Simulation summary

* wurtzite AlN with In on 8.33% of the cation sites and La on 8.33% of the cation sites, stress-free, one quasi-random Al40In4La4N48 cell: r2SCAN+rVV10 (remark: this method missed its lab check) electromechanical coupling kt² 6.1 %
* wurtzite GaN with Mg on 25% of the cation sites and Ta on 12.5% of the cation sites, stress-free, one quasi-random Ga30Mg12Ta6N48 cell: r2SCAN+rVV10 (remark: not checked against measurements) electromechanical coupling kt² 5.4 %
* AlN (wurtzite), In content 16.7% of cation sites, (0001) layer biaxially strained by -3%, one Al40In8N48 quasirandom cell, no configurational averaging: DFT (PBEsol) (remark: the same calculation in r2SCAN+rVV10 missed its lab check) electromechanical coupling kt² 2.4 %
* wurtzite GaN with 25% Zn and 25% Ti on the cation sublattice, fully relaxed Ga24Zn12Ti12N48 supercell, one special quasi-random structure: HSE06 hybrid DFT (remark: not checked against measurements) electromechanical coupling kt² 2.6 %
* wurtzite Al0.67Sc0.33N with Ge on 6.25% of the cation sites and compensating vacancies on 2.08% of the cation sites, stress-free, one quasi-random Al28Sc16Ge3N48 cell: HSE06 hybrid DFT (remark: the same calculation in r2SCAN+rVV10 missed its lab check) electromechanical coupling kt² 21.6 %
* wurtzite GaN with Zr on 6.25% of the cation sites and compensating vacancies on 2.08% of the cation sites, stress-free, one quasi-random Ga44Zr3N48 cell: DFT (PBEsol) (remark: not checked against measurements) electromechanical coupling kt² 2.2 %
* AlN (wurtzite), In content 8.33% of cation sites, (0001) layer biaxially strained by 0%, one Al44In4N48 quasirandom cell, no configurational averaging: DFT-LDA (remark: the same calculation in r2SCAN+rVV10 missed its lab check) electromechanical coupling kt² 7.1 %
* Al0.67Sc0.33N (wurtzite), La content 8.33% of cation sites, (0001) layer biaxially strained by +2%, one Al28Sc16La4N48 quasirandom cell, no configurational averaging: DFT-LDA (remark: the same calculation in r2SCAN+rVV10 missed its lab check) electromechanical coupling kt² 28.7 %
* wurtzite AlN with Li on 4.17% of the cation sites and V on 4.17% of the cation sites, stress-free, one quasi-random Al44Li2V2N48 cell: r2SCAN+rVV10 (remark: this method missed its lab check) electromechanical coupling kt² 7.6 %
* wurtzite AlN with 25% Mg and 12.5% Ta on the cation sublattice, (0001) layer biaxially strained by +1%, one Al30Mg12Ta6N48 quasirandom cell, no configurational averaging: DFT (PBEsol) (remark: the same calculation in r2SCAN+rVV10 missed its lab check) electromechanical coupling kt² 24.0 %
* wurtzite GaN with La on 25% of the cation sites, stress-free, one quasi-random Ga36La12N48 cell: r2SCAN meta-GGA (remark: not checked against measurements) electromechanical coupling kt² 2.3 %
* wurtzite GaN with 12.5% Mg and 12.5% Hf on the cation sublattice, fully relaxed Ga36Mg6Hf6N48 supercell, one special quasi-random structure: r2SCAN+rVV10 (remark: not checked against measurements) electromechanical coupling kt² 7.3 %
* GaN (wurtzite), Sc content 16.7% of cation sites, (0001) layer biaxially strained by -2%, one Ga40Sc8N48 quasirandom cell, no configurational averaging: r2SCAN+rVV10 (remark: not checked against measurements) electromechanical coupling kt² 1.7 %
* wurtzite AlN with Mg on 25% of the cation sites and Si on 25% of the cation sites, stress-free, one quasi-random Al24Mg12Si12N48 cell: DFT-LDA (remark: the same calculation in r2SCAN+rVV10 missed its lab check) electromechanical coupling kt² 8.4 %
* wurtzite GaN with Sc on 12.5% of the cation sites, stress-free, one quasi-random Ga42Sc6N48 cell: DFT (PBEsol) (remark: not checked against measurements) electromechanical coupling kt² 3.1 %
* wurtzite AlN with 8.33% Zn and 8.33% Hf on the cation sublattice, fully relaxed Al40Zn4Hf4N48 supercell, one special quasi-random structure: DFT (PBEsol) (remark: the same calculation in r2SCAN+rVV10 missed its lab check) electromechanical coupling kt² 9.7 %